First-principles data

Task: estimate the r²SCAN result for a Ni3Sn-type UPt3(10-10) slab.
Answer: specific surface energy 1.63 J/m²

Q: What does r²SCAN give for the (30-31) surface of Au5Tl (P6/mmm)?
A: The specific surface energy is 0.72 J/m².

Q: What does r2SCAN+D4 give for a zincblende gallium bismuthide(100) slab?
A: The specific surface energy is 0.61 J/m².

Task: estimate the GGA-PBEsol result for a rhombohedral Cu9S5(01-12) slab (remark: perhaps lowered by a distortion).
Answer: specific surface energy 0.17 J/m²

Q: What does r2SCAN+rVV10 give for the (112) surface of La2ZnSb4 (P-4m2)?
A: The specific surface energy is 0.87 J/m².

Q: What does r²SCAN give for a monoclinic Mg2Ni7(010) slab (C2/m, no. 12)?
A: The specific surface energy is 1.80 J/m².

Task: estimate the GGA-PBEsol result for the (201) surface of Ta2CrB2 (P4/mbm) (no spin).
Answer: specific surface energy 3.62 J/m²

Q: What does r2SCAN+rVV10 give for a cubic Ca3PN(100) slab (Pm-3m, no. 221) (remark: may be polar)?
A: The specific surface energy is 1.17 J/m².

Task: estimate the r2SCAN+rVV10 result for the (011) surface of C18H5BO2NSClF10 (P-1).
Answer: specific surface energy 0.11 J/m²

Q: What does r²SCAN give for a tetragonal Cu3NbO4(110) slab (I-42m, no. 121)?
A: The specific surface energy is 0.23 J/m².

Q: What does r²SCAN give for an orthorhombic VWO4(001) slab (Pbcn, no. 60)?
A: The specific surface energy is 1.09 J/m².

Task: estimate the r²SCAN result for an orthorhombic zirconium digermanide(010) slab (Cmcm, no. 63).
Answer: specific surface energy 1.36 J/m²